Calculations on an unsupported (111) film with a thickness of 0.68 nm, made of Pt (platinum) [Fm-3m] (slab of 3 atomic layers, ordered N adlayer (7.5 atoms/nm²) on the top surface) with DFT (PBEsol) (remark: the adsorbed layer is unstable against desorbing as molecules) yield a DOS(E_F) normalised by the number of atoms in the conductor of 1.34 states/(eV atom).
Calculations on an unsupported (101) film with a thickness of 1.12 nm, made of CuAl2 (copper dialuminide) [I4/mcm] (18-atomic-layer slab, Al-terminated on both sides, unrelaxed spacing of 0.34 Å to the subsurface Cu layer, ordered F adlayer of 4.3 atoms/nm² on the top surface) with PBEsol on rescaled r²SCAN geometries yield a DOS(E_F) normalised by the number of atoms in the conductor of 0.321 states/(eV atom).
Calculations on amorphous Ta60Si15C25 (melt-quenched) with r²SCAN on PBEsol geometries (remark: some light atoms bonded to each other; a learned potential made the glass) yield a DOS at the Fermi level of 0.41 states/(eV atom).
Calculations on a freestanding [0001]-oriented nanowire, 1.25 nm in diameter, of Al3Pt2 [P-3m1] (40-atom Al24Pt16 repeat unit) with PBEsol on rescaled r²SCAN geometries yield a N(E_F) of 0.401 states/(eV atom).
Calculations on randomly placed Ti atoms on Si sites in TiSi [Pnma] (12.0 per 100 lattice sites, or 24% of the Si sites, begun with parallel moments) with DFT (PBEsol) (remark: the lattice partly rebuilt itself on relaxing; a cell changed shape, which a film might not allow; relaxed without spin) yield a N(E_F) of 0.81 states/(eV atom).
With r²SCAN on PBEsol geometries, we obtain for Pt randomly substituted for Ir in Ir (iridium) [Fm-3m] (concentration of 25.0 per 100 host sites) a N(E_F) of 1.0 states/(eV atom).
Calculations on W randomly substituted for Ni in NiSi (nickel monosilicide) [Pnma] (defect-to-lattice-site ratio 12.0:100, corresponding to 24% of the nickel positions) with DFT (PBEsol) (remark: a cell changed shape, which a film might not allow) yield a N(E_F) of 0.39 states/(eV atom).
With PBEsol on rescaled r²SCAN geometries, we obtain for a freestanding [110]-oriented nanowire, 0.77 nm in diameter, of AuAl2 (purple plague) [Fm-3m] (11-atom Al7Au4 repeat unit) a N(E_F) of 0.445 states/(eV atom).
Calculations on an unsupported (101) film with a thickness of 0.81 nm, made of HfAl3 [I4/mmm] (D0₂₂ structure, 9 atomic layers, Al-terminated on both faces with the cut 0.90 Å above the next Al layer) with RPBE on rescaled r²SCAN geometries (remark: partly reconstructed from the ideal cut) yield a N(E_F) of 0.220 states/(eV atom).
Calculations on a freestanding [100]-oriented nanowire, 0.43 nm in diameter, of TaN (tantalum nitride) [Fm-3m] (6-atom Ta3N3 repeat unit) with RPBE on rescaled r²SCAN geometries yield a N(E_F) of 0.816 states/(eV atom).
With r²SCAN on PBEsol geometries, we obtain for the amorphous phase of Mo72Si18N10 (structure obtained by quenching the liquid) (remark: a learned potential made the glass) a DOS at the Fermi level of 0.63 states/(eV atom).
With PBEsol + non-self-consistent spin-orbit coupling on rescaled r²SCAN geometries, we obtain for a free-standing 1.82 nm thick (111) film of OsAl [Pm-3m] (21 atomic layers, both faces Al-terminated) a N(E_F) of 0.757 states/(eV atom).
Calculations on randomly placed Ti atoms on Al sites in Al3Ti [I4/mmm] (D022 structure, 3.1 per 100 lattice sites, or 4% of the Al sites, begun with parallel moments) with r²SCAN on PBEsol geometries (remark: this functional tends to overestimate metals' moments; relaxed without spin) yield a N(E_F) of 0.44 states/(eV atom).
With PBEsol on rescaled r²SCAN geometries, we obtain for a freestanding [0001]-oriented nanowire, 1.25 nm in diameter, of Re (rhenium) [P63/mmc] (37-atom repeat unit) a N(E_F) of 1.00 states/(eV atom).
Calculations on a freestanding [110]-oriented nanowire, 0.77 nm in diameter, of Al3Ru2 [I4/mmm] (15-atom Al9Ru6 repeat unit) with RPBE on rescaled r²SCAN geometries yield a N(E_F) of 0.489 states/(eV atom).
With LDA on PBEsol geometries, we obtain for Mg randomly substituted for W in W (tungsten) [Im-3m] (concentration of 6.0 per 100 host sites) a N(E_F) of 0.45 states/(eV atom).